Calculated properties

Task: estimate the r2SCAN result for Ba2Sc2O5 in Ima2.
Answer: bulk modulus 108 GPa

Task: estimate the r2SCAN result for Fe5Ni7 in No. 12.
Answer: bulk modulus 195 GPa

Task: estimate the r2SCAN result for BeSeO4 (beryllium selenate) in No. 82.
Answer: bulk modulus 34 GPa

Q: What does r2SCAN give for BaMgPF in No. 129?
A: The bulk modulus is 52 GPa.

Task: estimate the r2SCAN+rVV10 result for PdPS (palladium phosphide sulfide) in No. 60.
Answer: bulk modulus 71 GPa

Q: What does r2SCAN+rVV10 give for Sc5SiTe5 in No. 12?
A: The bulk modulus is 60 GPa.

Q: What does r2SCAN give for Sr2NdMn2O7 in I4/mmm?
A: The bulk modulus is 159 GPa.

Q: What does r2SCAN give for SrZrSe3 in Pnma?
A: The bulk modulus is 49 GPa.

Q: What does r2SCAN give for Gd3RuO7 in No. 36?
A: The bulk modulus is 133 GPa.

Task: estimate the r2SCAN+rVV10 result for PaV3O6 in No. 146.
Answer: bulk modulus 171 GPa

Task: estimate the r2SCAN+rVV10 result for P2-type sodium cobalt oxide.
Answer: bulk modulus 164 GPa

Task: estimate the r2SCAN result for Cr3Pt in No. 223.
Answer: bulk modulus 122 GPa

Q: What does r2SCAN give for FeCo3Ni3 in No. 146?
A: The bulk modulus is 215 GPa.

Q: What does r2SCAN+rVV10 give for stannite Cu2ZnGeTe4?
A: The bulk modulus is 57 GPa.

Task: estimate the r2SCAN result for YMn2GeSi in No. 107.
Answer: bulk modulus 91 GPa

Q: What does r2SCAN+U give for 2H-barium nickelate?
A: The bulk modulus is 99 GPa.